{"formula": "hexagonal In2Se3(10-10)/orthorhombic MgTi2O5(001) stack", "xc": "r2SCAN+rVV10", "W_sep [J/m^2]": 0.74, "minimum interfacial distance [Å]": 2.10, "potential step due to the interface dipole [eV]": 1.85}
{"formula": "AgMg(110) on MgF2(100) (rutile structure)", "xc": "r2SCAN+rVV10 with HSE06 band edges", "Schottky barrier Φn [eV]": 1.95}